Calculated properties

(112̄0) CaAuAs surface [P6̄m2], 19.5 Å film | r2SCAN+rVV10+SOC (remark: doubtful: it includes the strain energy of another functional's geometry) | surface energy σ 1.03 J m-2
SrNi4P2 [P42/mnm], (001) surface, 5.2 Å film | DFT-PBEsol | surface energy σ 1.52 J m-2
(110) YSc₈ surface [I4/mmm], 6.9 Å film | DFT-r2SCAN | surface energy σ 1.24 J m-2
potassium calcium bromide (KCaBr₃) [R3̄], (0001)-oriented surface, 14.3 Å film | TM (remark: doubtful: it includes the strain energy of another functional's geometry) | surface energy σ 0.12 J m-2
(112̄0) CdIn₄P₄Se surface [R3m], 8.4 Å film | PET-OMat-S (machine-learned potential) | surface energy σ 0.50 J m-2
CaPt3P [I4mm], (100) surface, 4.0 Å film | HSEsol+SOC (remark: doubtful: it includes the strain energy of another functional's geometry) | surface energy σ 1.32 J m-2
(110) YScN₂ surface [I4₁/amd], 9.9 Å film | DFT (LDA) (remark: doubtful: it includes the strain energy of another functional's geometry) | surface energy σ 2.38 J m-2
Sr2YCu3O6 [P4/mmm], (101) surface, 3.6 Å film | r2SCAN+D3(BJ)-ATM (remark: doubtful: it includes the strain energy of another functional's geometry) | surface energy σ 1.12 J m-2